Computed values

rutile TiO2 with 1 Y for Ti and 1 V for Ti in 8 formula units (lowest arrangement found, stress-free, space group Cm, the ideal rutile cell's axes a ≤ b) was studied in PBEsol on r2SCAN+rVV10 geometries (remark: not checked against measurements; functionals give different forms of the rutile cell), where its a-axis Born effective charge averaged over the Ti atoms equals 5.61 e, its mean Ti BEC along b equals 5.61 e, its mean Born effective charge Z*cc of Ti equals 6.58 e, its a-axis Born effective charge averaged over the Y atoms equals 4.32 e, its mean Y BEC along b equals 4.32 e and its mean Born effective charge Z*cc of Y equals 5.27 e.
The band of the Hf-O stretch of OH bonded to Hf (mixed with the Zr-O stretch of O bonded to Hf and Zr; one mode per cell) at the reacting site after the step Hf-O-H* + ZrCl4 → Hf-O-ZrCl3* + HCl (earlier: HfCl4 binds at O-H and loses Cl as HCl, then H2O replaces the grafted group's Cl with OH, releasing HCl (three times)) on α-cristobalite SiO2(101) surface with 4.9 single silanol groups per nm² (lateral cell size 1.6 nm²) was studied in GGA-PBEsol (remark: not checked against measurements; the product may have lower forms), where its IR band intensity per simulation cell (electric field along the surface normal) equals 7.7 km/mol.
Within HSE06 on r2SCAN+rVV10 geometries, the (100) 180° DW in polar Pca21-phase HfO2 (with the tetragonal pattern reversed and the polar layers in register, strained across the polar axis by +3% along a and 0% along b) (remark: not checked against measurements) is found to have a calculated energy band gap (of a single domain, on the supercell's k-mesh) of 6.11 eV, a calculated energy band gap (with the walls, on the supercell's k-mesh) of 5.71 eV, a valence-band offset relative to a single domain of 0.28 eV and a ΔE_CBM (vs. single domain) of -0.12 eV.
Within r2SCAN+rVV10, polar orthorhombic (Pca21) ZrO2 with In on 12.5% of the cation sites and Ta on 12.5% of the cation sites (stress-free, one quasi-random Zr24In4Ta4O64 cell) (remark: not checked against measurements) is found to have a cell length a of 5.267 Å, a b of 5.041 Å and a unit-cell parameter c of 5.077 Å.
Within r2SCAN meta-GGA, an In atom (bonded to 5 O; 2.78 Å from the defect) at interstitial H (charge +1; as a hydroxyl; nearest metals Zn at 2.2 Å, Zn at 2.3 Å, In at 2.7 Å, In at 2.8 Å and Zn at 2.9 Å) in a-In-Zn-O (cation ratio In:Zn = 1:3) (remark: such values missed their lab check, which had only other elements; a learned potential made the glass) is found to have an indium-115 quadrupolar coupling C_Q of -218 MHz and an electric-field-gradient (EFG) asymmetry η of 0.61.
Within HSE06 hybrid DFT, Zn-substituted wurtzite Al0.67Sc0.33N, 12.5% on cation sites, with 4.17% of N sites vacant to compensate (0 GPa, Al26Sc16Zn6N46 quasirandom supercell, single configuration) (remark: not checked against measurements) is found to have a cell length a of 3.315 Å and a unit-cell parameter c of 4.950 Å.
Within HSE06 on r2SCAN geometries, an O atom (bonded to 2 In and 1 Ga; 3.09 Å from the defect) at interstitial H (charge +1; as a hydroxyl; nearest metals Zn at 2.6 Å, Ga at 2.6 Å, Zn at 2.7 Å, In at 2.8 Å and In at 3.2 Å) in amorphous InGaZnO4 quenched at 3 K/ps (remark: such values missed their lab check; a learned potential made the glass; includes a lasting rearrangement of the glass) is found to have a C_Q (e²qQ/h) of ¹⁷O of 5.03 MHz.
Within PBEsol ΔSCF on r2SCAN+rVV10 geometries, a C atom (in C10H9Co2O4; bonded to 2 C and 2 Co) of reacted dicobalt hexacarbonyl tert-butylacetylene (split into C10H9Co2O4 (on Al and Ru), 2 × CO (on Ru) and H (on Ru)) on clean RuAl(110) slab (adsorbed at a surface density of 1.00 × 10¹⁴ per cm²) (remark: not checked against measurements; other products may be lower) is found to have a core-level C 1s binding-energy shift (relative to C bonded to 2 C and 2 Co in gaseous CCTBA, after adding the adsorbate-free surface's work function) of -2.07 eV.
The reaction O-[C5H13O2Si]* + HfCl4 → O-HfCl3* + [C5H13O2Si]Cl* at a full inhibitor layer of trimethoxy(propyl)silane (bound by Si(nPr)(OMe)3 + H* → SiC5H13O2* + CH4O; 2.0 per nm²) on a-TiO2 with an OH site density of 4.1 sites/nm² (lateral cell area: 1.46 nm²) was studied in rev-vdW-DF2//r2SCAN+rVV10 (remark: not checked against measurements; one patch of a glass that a learned potential made; the top may be a constrained point on the way into the layer), where its transition-state energy relative to the separated reactants equals -0.41 eV.
Within transition-state theory on rev-vdW-DF2//r2SCAN+rVV10, the reaction [C2H3O2]* + Ru(C6H6)(chd) → [C2H3O2]Ru(C6H6)* + chd (Ru(C6H6)(chd) = (benzene)(1,3-cyclohexadiene)ruthenium) at a full inhibitor layer of acetic acid (bound by AcOH → C2H3O2* + ½ H2; 5.6 per nm²), less one molecule per cell, on TiN (100), bare (1.78 nm² slab cell, gas phase at 10 Pa) (remark: not checked against measurements; from a constrained structure, not a true saddle; its electronic state is in doubt; the final products' energy is unknown; with estimated vibrations) is found to have a log10(r_net / s⁻¹) per site at 150 °C, competing reactions neglected of -41.2, a log10(r_net / s⁻¹) per site at 250 °C, competing reactions neglected of -33.6 and a log10(r_net / s⁻¹) per site at 350 °C, competing reactions neglected of -28.3.
Within CCSD(T)//ωB97X-D3(BJ), the gas-phase dissociative ionization e⁻ + GaF2Cl → GaF2 + Cl⁺ + 2 e⁻ (remark: not checked against measurements) is found to have a thermochemical onset at 0 K of 17.07 eV.
Within PBE0-D3(BJ)/SMD//B3LYP-D4, the reaction HBr + In(OH)2(OIn(OH)2(H2O))(H2O) → InBr(OH)2(H2O) + In(OH)3(H2O) in water (solutes in molecular (undissociated) form, 1 M in pure water, implicit solvation only) (remark: checked against only a few measurements) is found to have a free energy of reaction ΔGr (T = 25 °C) of -73.7 kJ/mol.
Within r2SCAN on HSE06 geometries, Zn on Al's site in α-Al2O3 (R-3c) (charge +1, spin 1, about C3 symmetry) is found to have a total net spin on aluminum atoms of -0.03 electrons, a total net spin on oxygen atoms of 1.82 electrons and a total net spin on zinc atoms of 0.20 electrons.
The initial uptake of tetrakis(dimethylamido)hafnium after the inhibitor butanal (100 Pa; a layer with a one-molecule gap in each cell wherever it stays) on bare W(110) versus amorphous Si3N4 with 4.3 NH2 and 4.3 NH per nm² (precursor at 10 Pa) was studied in transition-state theory on optB88-vdW//r2SCAN+rVV10 (no better than guessing on published processes) (remark: r2SCAN+rVV10 missed its lab check on sticking probabilities; first steps on ideal surfaces, not a film's selectivity; one patch of a glass that a learned potential made; the limits are for a further step that takes 1 s or no time; the slab has a lower form; this approach missed its lab check on selectivity; uptake on W(110) may be too high), where its lower bound on the uptake rate on W(110) relative to that on Si3N4 at 150 °C, as log10 equals -4.6, its lower bound on the uptake rate on W(110) relative to that on Si3N4 at 250 °C, as log10 equals -4.1, its lower bound on the uptake rate on W(110) relative to that on Si3N4 at 350 °C, as log10 equals -3.5, its upper limit of log10 of the uptake rate on W(110) over that on Si3N4 at 150 °C equals -2.3, its upper limit of log10 of the uptake rate on W(110) over that on Si3N4 at 250 °C equals -2.3 and its upper limit of log10 of the uptake rate on W(110) over that on Si3N4 at 350 °C equals -2.0.
Within scalar-relativistic PBE0, the sulfur–cobalt neutral-atom pair in isolation (zero of energy at infinitely separated atoms, lowest electronic state obtained) (remark: not checked against measurements) is found to have an interaction energy at a separation of 1.1 Å of 32.89 eV, an interaction energy at a separation of 1.2 Å of 19.99 eV, an interaction energy at a separation of 1.3 Å of 11.50 eV, an interaction energy at a separation of 1.4 Å of 5.514 eV, an interaction energy at a separation of 1.5 Å of 1.631 eV and an interaction energy at a separation of 1.6 Å of -0.808 eV.
The etch step (*Si)SiCl3 → *SiCl + SiCl2(g) (SiCl2 leaving; once the site has reacted with 2 Cl2) on Si(100)-(2×1) slab fully Cl-capped at the dimers, one Cl per dimer atom (lateral cell area of 1.18 nm²) was studied in ωB97M-V//r2SCAN+rVV10 with a CCSD(T) cluster correction (remark: not checked against measurements; includes the strain of a crowded layer), where its reaction energy excluding product desorption equals 0.73 eV.
Within RPBE, Ru(0001) with Ir in a quarter of its top layer (remark: the added element's arrangement is assumed) is found to have a work function Φ of 4.96 eV.
gaseous MeCp (name: methylcyclopentadienyl radical) was studied in r2SCAN-D4//ωB97X-D3(BJ) (remark: not checked against measurements), where its vertical ionisation energy (VIE) equals 7.93 eV, its EA (vertical) equals 1.30 eV and its vertical electron detachment energy of the anion equals 1.70 eV.
A Ga atom (bonded to 5 O; 3.76 Å from the defect) at an O vacancy (charge 0; the missing O was bonded to 3 In; nearest metals In at 1.7 Å, In at 2.0 Å, In at 2.6 Å, Zn at 3.3 Å and In at 3.6 Å) in amorphous InGaZnO_x (In/Ga/Zn molar ratio 3/1/1) was studied in LAK on r2SCAN geometries (remark: such values missed their lab check; a learned potential made the glass), where its C_Q (e²qQ/h) of ⁷¹Ga equals 13.1 MHz.
Within HSE06 hybrid DFT, the point defect Zn_i in cubic cerium dioxide (remark: a lower state may be missing; this method missed its lab check on levels) is found to have a photoluminescence linewidth at 300 K for recombination of a valence-band hole with the defect in charge state +1 of 0.59 eV.
the reaction CH2CCHCCH* → CHCCHCCH* + H* on Al/Ir-terminated IrAl(110) was studied in r2SCAN+rVV10//rev-vdW-DF2 (remark: the same calculation in rev-vdW-DF2 missed its lab check), where its activation barrier relative to the adsorbed reactant equals 0.47 eV and its ETS relative to the gas-phase reactant equals -3.61 eV.
Within RPBE, LiAg2Ge (Fm-3m, No. 225) (remark: not checked against measurements) is found to have a Fermi surface area (both spin channels included) of 23.4 Å⁻², an average carrier speed at the Fermi level of 9.66 ×10⁵ m/s and a density of states at the Fermi level of 0.264 states/(eV atom).
Within PBE0-D3(BJ)//ωB97X-D3(BJ), gaseous InCl2(NMe3) (name: dichloro(trimethylamine)indium) (remark: not checked against measurements) is found to have a vertical ionisation energy (VIE) of 7.69 eV, an AIE of 6.71 eV, an EA (vertical) of 1.67 eV, an adiabatic electron affinity Eea of 2.55 eV and a vertical electron detachment energy of the anion of 3.21 eV.
the gas-phase dissociation GeMe3(OH) → GeMe2(OH) + CH3 was studied in CCSD(T)//ωB97X-D3(BJ) (remark: not checked against measurements), where its dissociation energy at 0 K equals 3.46 eV.
Within GGA-PBEsol, the point defect Cr_Ti in hcp titanium (remark: this method missed its lab check) is found to have a change in defect formation energy at -1.5% volumetric strain under hydrostatic deformation of -52 meV, a change in defect formation energy at +1.5% volumetric strain under hydrostatic deformation of 49 meV, a change in defect formation energy at -2% biaxial strain in the (001) plane of -72 meV, a change in defect formation energy at +2% biaxial strain in the (001) plane of 28 meV, a change in defect formation energy at -1% strain under uniaxial stress along [100] of -14 meV and a change in defect formation energy at +1% strain under uniaxial stress along [100] of 1 meV.
The point defect Pt_In in InP (indium(III) phosphide) (charge state -1, free-carrier scattering neglected, defect concentration 1 × 10²⁰ cm⁻³) was studied in r2SCAN + T-matrix and Boltzmann transport (remark: this method missed its lab check on dopants that give free carriers; the defect's scattering is probably a little low; rough, as its electronic state depends on the k-points), where its κL at 200 K equals 26.6 W m⁻¹ K⁻¹, its κL at 400 K equals 15.7 W m⁻¹ K⁻¹ and its κL at 600 K equals 11.3 W m⁻¹ K⁻¹.
the Co-decorated Σ9 (114)[1-10] symmetric tilt grain boundary in bcc W (substitutional at W site, 2.35 solute atoms/nm²) was studied in r2SCAN meta-GGA (remark: the functionals differ on the solute's moment), where its Co impurity moment equals 1.20 Bohr magnetons.
Within r2SCAN meta-GGA, Sn-doped InGaZnO4 (R3m, 6.25% of Ga sites, 7.7×10²⁰ cm⁻³) (crystalline, Ga and Zn in distinct layers, ordered neutral dopants, lattice constants fixed at pristine r2SCAN values, SOC neglected) (remark: the same calculation in HSE06 missed its lab check) is found to have a Fermi energy measured from the top of the valence band of 2.631 eV, a blue shift of the absorption edge of 0.890 eV, an electron optical effective mass of 0.390 mₑ and a ħω_p of 1.65 eV.
wurtzite AlN alloyed with Ca and Hf at 8.33% and 8.33% of the cation sites, respectively ((0001) film, +2% epitaxial strain, one Al40Ca4Hf4N48 SQS supercell) was studied in GGA-PBEsol (remark: not checked against measurements), where its ε⊥(0) relative to c at fixed strain equals 9.62 and its κ33 (static, fixed strain) equals 12.57.
Within HSE06 ΔSCF on r2SCAN geometries, the metal atom (of those within 4 Å) whose 1s level changes most at interstitial H (charge +1) in a-In-Ga-O (cation ratio In:Ga = 1:1) (remark: not checked against measurements; a learned potential made the glass; some sites include a lasting rearrangement of the glass) is found to have a Ga 2p XPS BE shift variability between sites where the probed atom is Ga (1 SD, n = 6) of 0.31 eV and an In 3d XPS BE shift variability between sites where the probed atom is In (1 SD, n = 10) of 0.25 eV.
polar orthorhombic (Pca2_1) ZrO2, Si on 6.25% of cation sites, uncompensated O vacancies on 1.56% of O sites (0 GPa, Zr30Si2O63 quasirandom supercell, single configuration) was studied in r2SCAN+rVV10, where its density equals 5.861 g/cm3 and its effective frequency of the polar lattice vibrations equals 305 1/cm.
Within r2SCAN meta-GGA, polar orthorhombic (Pca2_1) HfO2, Al on 6.25% of cation sites, Ce on 3.12% of cation sites, compensating O vacancies on 1.56% of O sites (0 GPa, Hf29Al2CeO63 quasirandom supercell, single configuration) (remark: not checked against measurements) is found to have a Hill bulk modulus, BH of 204 GPa and a Hill-averaged shear modulus of 100 GPa.